near-interfacial H_i defect in an a-Al2O3/a-SiO2 stack, 2.6 Å into the amorphous Al2O3 from interface 1, bonded to 1 O at charge +1, bonded to 2 Al at charge -1 by HSE06 (remark: one site in one model; the H stays a proton, with its electrons on the stack's own atoms) => net magnetic moment (spin only) in charge state 0 1 Bohr magnetons, nearest-neighbour distance of the H atom (H–O), q = 0 0.984 Å, IAO charge of the H atom, charge state 0 0.35 e, largest atomic Hirshfeld spin population, on Al, charge state 0 0.47 Bohr magnetons
near-interface V_N in a pseudomorphic Al0.5Ga0.5N/GaN(0001) heterostructure, 6.0 Å into the Al0.5Ga0.5N from interface 1, the Ga face, (0001), of GaN against Al0.5Ga0.5N, at a site bonded to 2 Al + 2 Ga by HSE06 (remark: one site in one model) => net magnetic moment (spin only) in charge state -1 0.00 Bohr magnetons, shortest Al–Ga separation across the vacancy, charge state -1 2.73 Å
HfO2 over a SiO2 interfacial layer on Si(110), Si dangling bond (backed by three Si, a centre of the Pb family) with added H near the interface, 0.6 Å into the Si from interface 4, the lower (110) face of Si against SiO2 by HSE06 (remark: one site in one model) => net magnetic moment (spin only) in charge state 0 0.00 Bohr magnetons
Si on Hf's site near the interface of monoclinic HfO2(001) on amorphous SiO2, 5.8 Å into the monoclinic HfO2 from interface 1, at a site bonded to 7 O by HSE06 (remark: one site in one model) => net magnetic moment (spin only) in charge state 0 0.00 Bohr magnetons, nearest-neighbour distance of the Si atom (Si–O), q = 0 1.633 Å, IAO charge of the Si atom, charge state 0 1.72 e
a Si vacancy near the interface of SiO2 on Si(001) (model 3), 2.1 Å into the Si from interface 1, at a site bonded to 4 Si by HSE06 (remark: one site in one model; the defect moves or rebonds away from this site; its rebonding leaves an atom further out short of a bond) => net magnetic moment (spin only) in charge state +1 1 Bohr magnetons, d_min(Si–Si) across the vacancy, q = +1 2.39 Å, largest atomic Hirshfeld spin population, on Si, charge state +1 0.57 Bohr magnetons
interstitial H near the interface of nitrided SiO2 on Si0.75Ge0.25(110) strained to Si, 5.1 Å into the amorphous SiO2 from interface 2, bonded to 1 O at charge +1, bonded to 1 Si at charge -1 by HSE06 (remark: one site in one model; its depth differs with its charge) => net magnetic moment (spin only) in charge state -1 0.00 Bohr magnetons, nearest-neighbour distance of the H atom (H–Si), q = -1 1.482 Å, IAO charge of the H atom, charge state -1 -0.21 e
near-interfacial O_i defect in an a-HfO2/a-InGaZn4O7 stack, 1.0 Å into the amorphous InGaZn4O7 from interface 2, bonded to 2 O at charge +2, bonded to 2 Hf + 1 Zn at charge -2 by HSE06 (remark: one site in one model) => net magnetic moment (spin only) in charge state +2 0.00 Bohr magnetons, shortest bond length of the O atom, to O, charge state +2 1.409 Å, IAO charge of the O atom, charge state +2 -0.08 e
N on C's site with added H near the interface of nitrided SiO2 on the polar faces of 4H-SiC, 1.4 Å into the 4H-SiC from interface 1, the Si face, (0001), of 4H-SiC against nitrided SiO2 by HSE06 (remark: one site in one model) => net magnetic moment (spin only) in charge state -2 0.00 Bohr magnetons
an O vacancy with added N near the interface of amorphous ZrO2 on amorphous SiO2, 1.2 Å into the amorphous ZrO2 from interface 1 by HSE06 (remark: one site in one model; the defect moves or rebonds away from this site) => net magnetic moment (spin only) in charge state +2 1 Bohr magnetons, nearest-neighbour distance of the N atom (N–O), q = +2 1.329 Å, IAO charge of the N atom, charge state +2 -0.42 e, largest atomic Hirshfeld spin population, on N, charge state +2 0.56 Bohr magnetons
carbon on oxygen's site with extra hydrogen near the interface of amorphous SiO2 on amorphous InGaZnO4, model 2, 1.9 Å into the amorphous InGaZnO4 from interface 1 by HSE06 (remark: one site in one model; the passivant doesn't stay bonded at the defect; its depth differs with its charge) => net magnetic moment (spin only) in charge state +7 0.00 Bohr magnetons
oxygen vacancy near the Al2O3/In0.5Ga0.5As(110) interface, 5.5 Å into the amorphous Al2O3 from interface 2, the lower (110) face of In0.5Ga0.5As against Al2O3, at a site bonded to 3 Al by HSE06 (remark: one site in one model) => net magnetic moment (spin only) in charge state 0 0.00 Bohr magnetons, d_min(Al–Al) across the vacancy, q = 0 2.79 Å
near-interfacial H_i defect in an a-La2O3/a-SiO2 stack, 2.8 Å into the amorphous La2O3 from interface 1, bonded to 1 La + 1 O at charge +1, bonded to 4 La at charge -1 by HSE06 (remark: one site in one model; its depth differs with its charge) => net magnetic moment (spin only) in charge state -1 0.00 Bohr magnetons, nearest-neighbour distance of the H atom (H–La), q = -1 2.423 Å, IAO charge of the H atom, charge state -1 -0.29 e
an N vacancy with added F near the interface of Si3N4 on the polar faces of GaN, 1.5 Å into the amorphous Si3N4 from interface 1, the Ga face, (0001), of GaN against Si3N4 by HSE06 (remark: one site in one model) => net magnetic moment (spin only) in charge state 0 0.00 Bohr magnetons, nearest-neighbour distance of the F atom (F–Si), q = 0 1.843 Å, IAO charge of the F atom, charge state 0 -0.48 e
substitutional B on a threefold-coordinated Si site with three Si neighbors near the Al2O3/Si(001) interface, 0.9 Å into the Si from interface 1, the upper (001) face of Si against Al2O3 by HSE06 (remark: one site in one model) => net magnetic moment (spin only) in charge state -2 0.00 Bohr magnetons, nearest-neighbour distance of the B atom (B–Si), q = -2 2.004 Å, IAO charge of the B atom, charge state -2 -0.96 e
O vacancy near the interface of SiO2 on Si3N4 (model 2), 3.2 Å into the amorphous SiO2 from interface 1, at a site bonded to 2 Si by HSE06 (remark: one site in one model) => net magnetic moment (spin only) in charge state +2 0.00 Bohr magnetons, d_min(Si–Si) across the vacancy, q = +2 4.60 Å
added W atom in hydrogenated amorphous silicon carbide with 42% H (SiC:H), charge +3, mean over cells' lowest sites by r2SCAN (remark: the glass is a bond-switching model; charge or spin leaves the guest in some cells) => net spin magnetization 1 Bohr magnetons